Computed values

AuCN in R3m / HSE06+D3 / lowest optical phonon at the zone centre (negative if imaginary) 238.9 cm⁻¹